First-principles data

crystal & space group & system & functional & remark & result \\
\hline
amorphous indium-zinc oxide (1:1 In:Zn) & - & O atom (bonded to 3 In and 1 Zn; to 2 In and 1 Zn without the defect; 3.26 Å from the defect) at an O vacancy (charge +2; the missing O was bonded to 4 In; nearest metals In at 1.8 Å, In at 2.3 Å, In at 2.7 Å, In at 2.7 Å and In at 3.4 Å) & HSE06 on r2SCAN geometries & such values missed their lab check; a learned potential made the glass; the structure isn't a minimum in HSE06; includes a lasting rearrangement of the glass & quadrupole coupling C_Q of ¹⁷O 1.48 MHz \\
Σ3 (441)/(225) [1-10] asymmetric tilt GB in bcc Ta & - & - & r²SCAN & this method missed its lab check; a lower structure may exist; may depend on the cell's size & grain boundary energy 1.210 J/m²; excess volume per area 0.23 Å \\
(2×1) Si(100) with one hydrogen atom chemisorbed on each atom of the surface dimers & - & etch step H2O2(g) → OH (on the site's neighbour Si) + OH (on the site's own Si), with the surface's Si-Si parted (the first reaction of H2O2 near the Si-O back bond of (*O)2(*SiH)SiH; O inserted in two of its back bonds), 1.18 nm² cell & HSE06-D3(BJ)//r2SCAN+rVV10 & not checked against measurements & adsorption energy before reaction (negative if bound) -0.24 eV; reaction energy (from the separated reactants to the product) -5.84 eV \\
4H-SiC & P63mc & In on Si's site, 4H polytype, charge 0, spin 1/2, on the hexagonal site of Si, about C1 symmetry, nucleus: C with 3 Si at 1.85 to 1.86 Å and 1 In at 2.18 Å, with the most spin & r2SCAN on HSE06 geometries & - & net spin on the atom (in its Voronoi cell) 0.252 electrons \\